Computed values

formula, symmetry, system, theory, remark, result
rhombohedral Ga2CaGe2As2, "R-3m, rhombohedral", -, r2SCAN+rVV10, -, calculated bandgap energy 0.30 eV
cubic Sc7MgS8, "Fm-3m, cubic", -, r2SCAN meta-GGA, -, cell volume per atom 17.7 Å³/atom
monoclinic Ga2TlNaTe3, "C2/m, monoclinic", -, "an optimally tuned hybrid (PBE-based, with a spin-orbit correction)", -, calculated difference between the minimum direct gap and the fundamental gap with the optimally tuned hybrid functional 0.08 eV
orthorhombic ordered Ga0.2Al0.8As, "Cmc2_1, orthorhombic", -, HSE06 hybrid DFT, -, calculated bandgap energy 2.17 eV
tetragonal Ir2MgSc2Sb2 (103) surface, "I-42d, tetragonal", -, r2SCAN meta-GGA, may be polar, surface formation energy 1.21 J/m^2
tetragonal AlMoP, "P4/nmm, tetragonal", -, r2SCAN meta-GGA, -, cell volume per atom 14.0 Å³/atom
cubic In8BH4I7, "F-43m, cubic", -, r2SCAN+rVV10, -, cell volume per atom 32.3 Å³/atom
orthorhombic VZn2N3, "Cmc2_1, orthorhombic", "temperature: 300, carriers: electrons, doping: 19", r2SCAN meta-GGA, -, AMSET peak σS² along the most favourable axis divided by σS² along the least favourable axis at equal n-type doping and 300 K 1.5; maximum figure of merit zT under electron doping at room temperature using an assumed lattice thermal conductivity 0.20; conduction-band deformation potential 0.8 eV; ε∞ (AMSET input) 8.1; ε_static as supplied to AMSET 16.3; effective polar-mode energy Epo 67 meV
rhombohedral SnBi2S4, "R-3m, rhombohedral", -, r2SCAN meta-GGA, -, shear modulus 17 GPa; modulus of elasticity in tension 41 GPa
beta-lithium aluminide, -, spin-orbit: if heavy, r2SCAN with the coupling to phonons, -, "r2SCAN electronic specific heat coefficient γ, including any spin-orbit correction 1.01 mJ/(mol K²)"
orthorhombic Fe4Sb2O9, "Pbam, orthorhombic", -, r2SCAN+U, -, E_f -1.62 eV atom⁻¹
NaNbO3, R-3, "gap: HSE06, wavelength: 589, thickness: 500", "an independent-particle absorption spectrum (r2SCAN, shifted to HSE06's gap)", -, calculated optical absorption edge minus bandgap 0.03 eV; 589 nm refractive index 2.00; Δn at 589 nm 0.184
Hf5Si3, P63/mcm, -, r2SCAN meta-GGA, -, shear modulus 96 GPa; modulus of elasticity in tension 237 GPa
trigonal V2Ga2PtTe7, "P3m1, trigonal", -, r2SCAN+D4, the magnetic order is undecided, max. atomic moment 2.24 Bohr magnetons; magnetic polarization J 0.16 T; modulus of the electron spin polarization P(EF) 74 %; energy gain of the FM state over the most stable alternative spin configuration 0.0 meV per magnetic atom
orthorhombic ZrBa2Te2Se2, "Pbam, orthorhombic", "temperature: 900, bands: hse06, carriers: electrons, doping: 19", "strained cells' levels (r2SCAN, without spin-orbit coupling)", -, conduction-band deformation potential 2.0 eV
orthorhombic Ga2Pd6O9, "F222, orthorhombic", "gap: own, wavelength: 193, period: 100, width: 30, height: 150", "r2SCAN with the gap of VASP's r2SCAN, with independent particles", -, index of refraction of the film at 193 nm 1.70; thin-film extinction coefficient (k) at λ = 193 nm 1.59